Crystal & Space group & Case & Theory & Remark & Result \\
\hline
Ba3YScS6(01-12) surface & R-3c & terminated by half a layer of BaY over S & r2SCAN+rVV10 & - & outward relaxation of surface Ba atoms relative to the slab center -0.25 Å; outward relaxation of surface Y atoms relative to the slab center -0.31 Å \\
aluminum nitride (AlN) & - & Zn–Zn complex (Zn_Al–Zn_Al) & hybrid DFT (HSE06) & another spin is within 0.1 eV & magnetic moment (q = +1) 3 Bohr magnetons \\
tripotassium hydrogen diselenate (K3HSe2O8) & C2/c & (001) slab, terminated by half a layer of K over K and 2 O, from the bulk band edges & DFT (r2SCAN) & - & CBM depth below vacuum 1.57 eV \\
orthorhombic ZnSiN2 & Pna21 & Si and Zn on each other's sites, charge: 0 & DFT (r2SCAN) & - & close anti-site pair energy 2.95 eV \\